DFT results

SevenNet-l3i5 (machine-learned potential) run on PtAuIn₂Ge₂ in R3̄m, rhombohedral finished: elastic stiffness c44 = 8.89 GPa
MACE-MPA-0 (machine-learned potential) run on TiMoCN in R3m, rhombohedral finished: elastic stiffness c44 = 97.87 GPa
PET-OMat-S+D3(BJ) (machine-learned potential) run on Hf2ZrSSe5 in P3m1 finished: elastic stiffness c44 = 16.90 GPa
CHGNet 0.3.0 (machine-learned potential) run on Sr₂PbMnO₆ in P3̄m1, trigonal (remark: not the ground state) finished: elastic stiffness c44 = 1.94 GPa, Poisson's ratio (Voigt–Reuss–Hill average) = 0.386, longitudinal acoustic velocity (polycrystalline average) = 3.467 km s⁻¹, vt (polycrystal) = 1.495 km s⁻¹, elastic-constant Debye temperature TD = 202.5 K
Stillinger-Weber (force field) run on Zn₃Hg₃S₃TeSe₂ in P31m, trigonal finished: elastic stiffness c44 = 24.21 GPa, Poisson's ratio (Voigt–Reuss–Hill average) = 0.324, longitudinal acoustic velocity (polycrystalline average) = 4.019 km s⁻¹, vt (polycrystal) = 2.051 km s⁻¹, elastic-constant Debye temperature TD = 234.4 K
PET-OMAD-S (machine-learned potential) run on Hg₄BeSeTe₄ in R3m, rhombohedral finished: elastic stiffness c44 = 11.97 GPa
PET-OMAD-S (machine-learned potential) run on tin(IV) nitride (Sn₃N₄) in P31c, trigonal finished: elastic stiffness c44 = 45.96 GPa, Poisson's ratio (Voigt–Reuss–Hill average) = 0.341, empirical-model Hv = 6.875 GPa, longitudinal acoustic velocity (polycrystalline average) = 5.716 km s⁻¹, vt (polycrystal) = 2.806 km s⁻¹, elastic-constant Debye temperature TD = 365.5 K [observed: Sn3N4 (γ, spinel, Fd-3m): Vickers hardness = 11 GPa]
DFT (PBE) run on In4P3Sb in P3m1, on the lattice of In4As3Sb finished: elastic stiffness c44 = 21.11 GPa